A hafnium self-interstitial (Hf_i) in monoclinic HfO2 (charge +1, spin 1/2, about C1 symmetry, nucleus: O with 5 Hf at 2.15 to 2.47 Å and 1 O at 2.43 Å, 2.47 Å from the atom with the most spin) was studied in DD-PBE0 on HSE06 geometries, where its isotropic hyperfine parameter a for ¹⁷O equals -14.5 MHz, its electron–nuclear dipolar coupling constant T for ¹⁷O (A∥ = A_iso + 2T) equals -1.24 MHz, its e²qQ/h for ¹⁷O equals -2.27 MHz and its site spin magnetisation (Voronoi-cell integration) equals 0.013 electrons.

Within DD-PBE0 on HSE06 geometries, the zirconium-vacancy pair (ZrSi–VO) in quartz (SiO2) (P3221) (charge -1, spin 1/2, about C1 symmetry, nucleus: O with 1 Si at 1.58 Å and 1 Zr at 2.01 Å, 2.01 Å from the atom with the most spin) is found to have an isotropic hyperfine parameter a for ¹⁷O of -3.81 MHz, an electron–nuclear dipolar coupling constant T for ¹⁷O (A∥ = A_iso + 2T) of -4.65 MHz, an e²qQ/h for ¹⁷O of -2.52 MHz and a site spin magnetisation (Voronoi-cell integration) of 0.049 electrons.

Within r²SCAN on HSE06 geometries, the nitrogen-hydrogen pair (N_O–H_i) in corundum (Al2O3) (charge -1, spin 1/2, about C1 symmetry, nucleus: O with 4 Al at 1.85 to 1.94 Å and 1 H at 2.03 Å, 2.03 Å from the atom with the most spin) (remark: this charge is never the stable one; in a test radical the isotropic part was over 25% off the all-electron value) is found to have an isotropic hyperfine parameter a for ¹⁷O of -43.6 MHz and an electron–nuclear dipolar coupling constant T for ¹⁷O (A∥ = A_iso + 2T) of -9.55 MHz.